Computed values

At the PBEsol level, the (110) surface of Sc4GeTe4 (space group C2/m) (3.8 Å film) shows an E_vac − E_CBM of 4.32 eV.